Calculated properties

r²SCAN gives Er6YS8 (#225) a ħω_p (r²SCAN) of 4.64 eV, a r2SCAN resistivity of a square wire of width 8 nm at 300 K of 39.0 μΩ cm, an electron-phonon resistivity at 77 K in the Ziman approximation of 5.21 μΩ cm, a r2SCAN Drude scattering time τ at 300 K of 7.9 fs, a r2SCAN phonon-limited TCR at 300 K of 0.358 % per K and a ρ_max/ρ_min over crystal directions in r2SCAN of 1.00.

r²SCAN gives Li2Ni3Zn4 (#164) a ħω_p (r²SCAN) of 6.08 eV, a r2SCAN resistivity of a square wire of width 8 nm at 300 K of 15.3 μΩ cm, a phonon-limited resistivity at 77 K from the Ziman formula (r2SCAN) of 1.26 μΩ cm, a r2SCAN Drude scattering time τ at 300 K of 16.8 fs, a r2SCAN phonon-limited TCR at 300 K of 0.367 % per K and a resistivity anisotropy ρ_max/ρ_min of 1.23.

r²SCAN predicts that MgNiP (#62) has a ħω_p (r²SCAN) of 3.89 eV, a r2SCAN resistivity of a square wire of width 8 nm at 300 K of 27.2 μΩ cm, a phonon-limited resistivity at 77 K from the Ziman formula (r2SCAN) of 4.61 μΩ cm, a r2SCAN Drude scattering time τ at 300 K of 10.3 fs, a phonon-limited TCR at 300 K of 0.372 % per K and a ρ_max/ρ_min over crystal directions in r2SCAN of 4.33.

r²SCAN predicts that BaPd5P3 (Cmcm) has a ħω_p (r²SCAN) of 2.55 eV, a r2SCAN resistivity of a square wire of width 8 nm at 300 K of 67.5 μΩ cm, a phonon-limited resistivity at 77 K from the Ziman formula (r2SCAN) of 16.07 μΩ cm, a r2SCAN Drude scattering time τ at 300 K of 8.6 fs, a phonon-limited TCR at 300 K of 0.358 % per K and a ρ_max/ρ_min over crystal directions in r2SCAN of 3.43.

r²SCAN predicts that ZrTaC2 (#166) has a ħω_p (r²SCAN) of 6.23 eV, a r2SCAN resistivity of a square wire of width 8 nm at 300 K of 30.5 μΩ cm, a phonon-limited resistivity at 77 K from the Ziman formula (r2SCAN) of 1.90 μΩ cm, a r2SCAN Drude scattering time τ at 300 K of 7.2 fs, a r2SCAN phonon-limited TCR at 300 K of 0.448 % per K and a ρ_max/ρ_min over crystal directions in r2SCAN of 1.15.

r²SCAN predicts that LaNiZn11 (#12) has a ħω_p (r²SCAN) of 4.67 eV, a r2SCAN resistivity of a square wire of width 8 nm at 300 K of 28.1 μΩ cm, an electron-phonon resistivity at 77 K in the Ziman approximation of 4.66 μΩ cm, a r2SCAN Drude scattering time τ at 300 K of 9.1 fs, a r2SCAN phonon-limited TCR at 300 K of 0.350 % per K and a ρ_max/ρ_min over crystal directions in r2SCAN of 1.71.

r²SCAN predicts that Nb2Te2Se (#12) has a ħω_p (r²SCAN) of 1.54 eV, a r2SCAN resistivity of a square wire of width 8 nm at 300 K of 159.7 μΩ cm, a phonon-limited resistivity at 77 K from the Ziman formula (r2SCAN) of 31.22 μΩ cm, a r2SCAN Drude scattering time τ at 300 K of 12.2 fs, a r2SCAN phonon-limited TCR at 300 K of 0.353 % per K and a ρ_max/ρ_min over crystal directions in r2SCAN of 6.05.

r²SCAN gives TiV3Ga2C2 (#156) a ħω_p (r²SCAN) of 2.97 eV, a r2SCAN resistivity of a square wire of width 8 nm at 300 K of 41.1 μΩ cm, a phonon-limited resistivity at 77 K from the Ziman formula (r2SCAN) of 2.78 μΩ cm, a r2SCAN Drude scattering time τ at 300 K of 17.3 fs, a r2SCAN phonon-limited TCR at 300 K of 0.428 % per K and a ρ_max/ρ_min over crystal directions in r2SCAN of 1.98.

r²SCAN predicts that YAg4Al2 (#139) has a ħω_p (r²SCAN) of 4.91 eV, a r2SCAN resistivity of a square wire of width 8 nm at 300 K of 35.8 μΩ cm, a phonon-limited resistivity at 77 K from the Ziman formula (r2SCAN) of 3.45 μΩ cm, a r2SCAN Drude scattering time τ at 300 K of 10.4 fs, a phonon-limited TCR at 300 K of 0.356 % per K and a ρ_max/ρ_min over crystal directions in r2SCAN of 1.11.

r²SCAN gives Th2NiC2 (#139) a ħω_p (r²SCAN) of 2.42 eV, a r2SCAN resistivity of a square wire of width 8 nm at 300 K of 48.0 μΩ cm, a phonon-limited resistivity at 77 K from the Ziman formula (r2SCAN) of 2.63 μΩ cm, a r2SCAN Drude scattering time τ at 300 K of 29.5 fs, a phonon-limited TCR at 300 K of 0.444 % per K and a ρ_max/ρ_min over crystal directions in r2SCAN of 1.62.

the bands' velocities (r²SCAN, with PBEsol's spin-orbit correction) predicts that Sc4SbTe4 (C2/m) has a ħω_p (r²SCAN) of 2.68 eV.

r²SCAN predicts that Ti2HgN (#194) has a ħω_p (r²SCAN) of 4.12 eV, a r2SCAN resistivity of a square wire of width 8 nm at 300 K of 29.5 μΩ cm, a phonon-limited resistivity at 77 K from the Ziman formula (r2SCAN) of 2.00 μΩ cm, a r2SCAN Drude scattering time τ at 300 K of 15.3 fs, a r2SCAN phonon-limited TCR at 300 K of 0.414 % per K and a ρ_max/ρ_min over crystal directions in r2SCAN of 1.59.

the bands' velocities (r²SCAN, with PBEsol's spin-orbit correction) predicts that Hf3AsN (#63) has a ħω_p (r²SCAN) of 3.00 eV.

r²SCAN predicts that Ti4GaC2 (#63) has a ħω_p (r²SCAN) of 3.39 eV, a r2SCAN resistivity of a square wire of width 8 nm at 300 K of 26.5 μΩ cm, a phonon-limited resistivity at 77 K from the Ziman formula (r2SCAN) of 2.45 μΩ cm, a r2SCAN Drude scattering time τ at 300 K of 13.4 fs, a r2SCAN phonon-limited TCR at 300 K of 0.443 % per K and a ρ_max/ρ_min over crystal directions in r2SCAN of 2.36.

r²SCAN gives Tm2GaGe (#11) a ħω_p (r²SCAN) of 3.61 eV, a r2SCAN resistivity of a square wire of width 8 nm at 300 K of 22.5 μΩ cm, a phonon-limited resistivity at 77 K from the Ziman formula (r2SCAN) of 5.99 μΩ cm, a r2SCAN Drude scattering time τ at 300 K of 11.1 fs, a phonon-limited TCR at 300 K of 0.354 % per K and a ρ_max/ρ_min over crystal directions in r2SCAN of 6.07.

the bands' velocities (r²SCAN, with PBEsol's spin-orbit correction) gives MnP-type WP (Pnma) a ħω_p (r²SCAN) of 3.55 eV.